DFT results

α-Al2O3 (space group R-3c), Se on O's site, charge +1, spin 1/2, about C2 symmetry, nucleus: Se with 4 Al at 2.18 to 2.33 Å, part of the defect and with the most spin by PBEsol on HSE06 geometries (remark: this charge is never the stable one; the isotropic part lacks core polarization; in a test radical the isotropic part was over 25% off the all-electron value) -> isotropic ⁷⁷Se hyperfine coupling a 26.4 MHz, axial ⁷⁷Se hyperfine coupling b (A∥ = a + 2b) 340 MHz